Simulation summary

FeSb(11-20) surface [P63/mmc], thickness t = 6.0 Å / GGA-PBE / net magnetic moment μ: 1.00 μ_B/atom
InGaAsBi [R3m], neutral As-on-Bi antisite (As_Bi), vs. pure elements, 28 atoms/cell / PW91 (remark: doubtful: it includes the strain energy of another functional's geometry) / E_f: -0.56 eV
ZrBr3 [P63/mcm] / LDA (remark: doubtful) / DOS near E_F (about ±0.4 eV): 0.306 states/eV per atom
ScIn3O6 [R3] / LDA (remark: doubtful: it includes the strain energy of another functional's geometry) / formation energy from the elements: -2.31 eV per atom
PdNiSi2 [P21/m] / GGA-PBE / DOS near E_F (about ±0.4 eV): 0.322 states/eV per atom
TiSnS2Se2 [P3m1], P on the S site (P_S) (site 2 of 2), x_P = 25% / PBE+D3(BJ) / DOS near E_F (about ±0.4 eV): 0.324 states/eV per atom
C49 HfSi2(1 0 0) surface [Cmcm], thickness t = 9.1 Å / r²SCAN / DOS near E_F (about ±0.2 eV): 0.476 states/eV per atom
WMoTe4 [Cm], sheet, 2 layers / GLLB-SC / reciprocal of the direction-averaged inverse hole effective mass: 0.542 m_e
GaAlTe2 [P3m1] / PET-MAD-S 1.6+D3(BJ) (machine-learned potential) / volume: 30.6 A^3/atom
CdZnO2 [P4/mmm], (110) surface, 9.1 Å film / GGA-PBEsol / work function: 4.76 eV
Mg6SbAs3 [Cm] / r²SCAN / largest normal-mode wavenumber at the simulation cell's Brillouin-zone center: 345.2 cm^-1 / mixing enthalpy with respect to P-3m1 Mg3Sb2 and P-3m1 Mg3As2: 18.25 meV atom⁻¹
W3Re(0 1 0) surface [Immm], thickness t = 8.9 Å / LDA / DOS near E_F (about ±0.2 eV): 0.988 states/eV per atom
ZrTa4C5 [C2/m] / r²SCAN / lattice constant a: 10.57 angstrom / cell parameter along the b axis: 3.184 angstrom / lattice constant c: 7.809 angstrom
InGa2Bi3 [I-4m2] / PET-OMat-S (machine-learned potential) / volume: 36.0 A^3/atom
Cd6TeSSe4 [Cm] / Stillinger-Weber (force field) / bulk modulus K: 52 GPa
SnGe [R-3m] / GGA-PBE / volume: 30.1 A^3/atom